Computed values

Compound & System & Method & Remark & Log10 of the equilibrium fractional coverage by the intact molecule, ignoring reactions (250 °C) \\
\hline
amorphous SiO$_2$ with 4.1 OH/nm² & HfCl4 adsorbed on a full inhibitor layer of butyl(dimethylamino)dimethylsilane (bound by SiMe2(nBu)(NMe2) + H* → SiC6H15* + C2H7N; 2.1 per nm²), less one molecule per cell,, 1.45 nm² supercell, gas pressure 10 Pa & transition-state theory on HSE06-D3(BJ)//r²SCAN+rVV10 & not checked against measurements; one patch of a glass that a learned potential made; the slab has a lower form; with estimated vibrations & -3.4 \\
pristine W(110) & Mo(CO)6 adsorbed on a full inhibitor layer of butanal (bound by butanal → C4H7O* + ½ H2; 4.0 per nm²), less one molecule per cell,, 1.48 nm² supercell, gas pressure 10 Pa & transition-state theory on r²SCAN+rVV10 & not checked against measurements; with estimated vibrations & -7.1 \\